compound	symmetry	case	functional	remark	result
Ba2MgAu	-	(110) film, about 8 Å thick (on the ordered crystal's own axes), with Ni for the outermost Au	HSE03	-	E_vac − E_F 2.34 eV
PdNi4Cu4	I4/mmm	(001) surface, 7.1 Å film	MACE-MPA-0 (machine-learned potential)	-	surface energy per unit area 1.84 J m-2
La2MgSiO6	R-3	-	r2SCAN	-	a 5.399 angstrom; unit-cell edge length c 13.14 angstrom
HfCu2Se3	P2_1/m	2D slab, 1 layer	rVV10	-	m_e* 0.26 m_e
LiNa4I5(100) surface	Immm	8.9 Å film	HSE12	-	E_vac − E_CBM 2.00 eV
La5NS4	C2/m	gadolinium-for-lanthanum substitution (Gd_La) (site 2 of 3), 1 in 15	r2SCAN	-	electronic DOS in a window of about ±0.4 eV centered on the Fermi energy 0.446 states/eV per atom; spin polarisation of the electronic states near the Fermi level -0.32 %; net spin magnetic moment per cell 7.047 μ_B; maximum atom-resolved spin moment 6.999 μ_B
Zn3HgTe4	Pmm2	-	HSE06	-	computed largest energy gap near the Fermi level 1.455 eV; computed energy of the lowest unoccupied state relative to the highest occupied state 1.455 eV
TiCa4N4	P-1	-	r²SCAN0	-	computed largest energy gap near the Fermi level 3.428 eV; computed energy of the lowest unoccupied state relative to the highest occupied state 3.428 eV
V4ZrHf3C6N2	Pm	-	PBEsol+DMFT	-	maximum dynamically screened moment of a d shell in the paramagnetic state 0.179 μ_B; largest instantaneous d-shell magnetic moment 1.763 μ_B; quasiparticle mass enhancement 1/Z 1.240
AuCr4GeC2	P-6m2	molybdenum-for-chromium substitution (Mo_Cr) (site 2 of 2), 1 in 16	r2SCAN	doubtful: the cells may be in different spin or electronic states, so their differences needn't come from the stated change	a 2.998 angstrom; unit-cell edge length c 12.55 angstrom; mean dopant–neighbour distance over the 3 closest atoms 2.065 angstrom; ΔV_atom/V_atom 7.738 %
Pt3Rh	P4/mmm	under +2.4% of biaxial strain in the (001) plane	PBEsol	-	a 3.977 angstrom; unit-cell edge length c 3.767 angstrom
Ni3Pd2PtMnFe	Pm	-	r2SCAN	-	Poisson's ratio (Hill) 0.311; polycrystalline P-wave velocity 5.133 km s⁻¹; transverse wave speed c_T in a polycrystalline solid 2.687 km s⁻¹; Debye temperature Θ_D from the average sound velocity 379.4 K